DFT results

| Crystal | Space group | Case | Theory | Magnetic moment [μB per atom] |
|---|---|---|---|---|
| tetragonal Mn2PtNi9 | P4/mmm | - | DFT (PBEsol) | 0.99 |
| monoclinic nickel tungstate (NiWO4) | P2/c | +1.5% (001) biaxial strain, out-of-plane dimension fixed | r2SCAN meta-GGA | 0.33 |